Calculated properties

the transition state in the aqueous cleavage of the Si-H bond of Si(GeH3)3-H (a cluster model of SiGe) by acid hydrolysis with H3O⁺, 3 further explicit waters, etchant at 1 mol/L, direct path with no adduct; at this point: Si-O forms, Si-H breaks and 3 H transfers by ωB97M-V/SMD//B3LYP-D4 -> Wiberg bond index of the Si–H bond to the leaving group 0.38, q_IAO(central Si) 0.34 e, IAO partial charge of the leaving hydrogen atom -0.19 e, Si-O WBO (bond being formed) 0.31
the second transition state in the aqueous cleavage of the Si-H bond of Si(OH)-H on an edge of a ten-atom cage cut from silicon and capped with H, as on a (100) face (a cluster model of silicon) by HF with H3O⁺, 3 further explicit waters, etchant at 1 mol/L, its parts already together, associative path; at this point: Si-H breaks and 2 H transfers by ωB97M-V/SMD//B3LYP-D4 -> Wiberg bond index of the Si–H bond to the leaving group 0.37, q_IAO(central Si) 1.02 e, IAO partial charge of the leaving hydrogen atom -0.29 e
second transition state in the aqueous oxidation of the Si-H bond of SiH2(OH)-H by peracetic acid, 3 further explicit waters, etchant at 1 mol/L, multistep oxidation; at this point: 2 H transfers by ωB97M-V/SMD//B3LYP-D4 -> Wiberg bond index of the Si–H bond to the leaving group 0.86, q_IAO(central Si) 1.01 e, IAO partial charge of the leaving hydrogen atom -0.21 e
second transition state in the aqueous oxidation of the Si-H bond of Si(OH)-H on an edge of a ten-atom cage cut from silicon and capped with H, as on a (100) face (a cluster model of silicon) by H2O2 with HF, 3 further explicit waters, etchant at 1 mol/L, its parts already together, multistep oxidation; at this point: H-O forms, Si-H breaks, O-O breaks and 2 H transfers by ωB97M-V/SMD//B3LYP-D4 -> Wiberg bond index of the Si–H bond to the leaving group 0.63, q_IAO(central Si) 0.86 e, IAO partial charge of the leaving hydrogen atom -0.19 e
the second transition state in the aqueous oxidation of the Si-H bond of SiF3-H by H2O2 with HCl, 3 further explicit waters, etchant at 1 mol/L, its parts already together, multistep oxidation; at this point: Si-O forms, H-O forms, Si-H breaks, O-O breaks and H transfer by ωB97M-V/SMD//B3LYP-D4 -> Wiberg bond index of the Si–H bond to the leaving group 0.56, q_IAO(central Si) 1.88 e, IAO partial charge of the leaving hydrogen atom -0.18 e, Si-O WBO (bond being formed) 0.04
the first transition state in the aqueous cleavage of the Si-H bond of SiH(SiH3)(OH)-H (a cluster model of silicon) by water, 3 further explicit waters, in pure water, associative path; at this point: Si-O forms and 2 H transfers by ωB97M-V/SMD//B3LYP-D4 -> Wiberg bond index of the Si–H bond to the leaving group 0.77, q_IAO(central Si) 0.93 e, IAO partial charge of the leaving hydrogen atom -0.30 e, Si-O WBO (bond being formed) 0.42
first transition state in the aqueous cleavage of the Si-H bond of Si-H on the dimer of a nine-atom cage cut from Si(100) and capped with H (a cluster model of silicon) by OH⁻ with N(CH3)4⁺, 3 further explicit waters, etchant at 1 mol/L, its parts already together, associative path; at this point: Si-O forms by ωB97M-V/SMD//B3LYP-D4 -> Wiberg bond index of the Si–H bond to the leaving group 0.93, q_IAO(central Si) 0.18 e, IAO partial charge of the leaving hydrogen atom -0.10 e, Si-O WBO (bond being formed) 0.13
second transition state in the aqueous cleavage of the Si-H bond of Si-H on the dimer of a nine-atom cage cut from Si(100) and capped with H (a cluster model of silicon) by water (helped by NH3), 3 further explicit waters, etchant at 1 mol/L, associative path; at this point: Si-H breaks and 2 H transfers by ωB97M-V/SMD//B3LYP-D4 -> Wiberg bond index of the Si–H bond to the leaving group 0.12, q_IAO(central Si) 0.56 e, IAO partial charge of the leaving hydrogen atom -0.41 e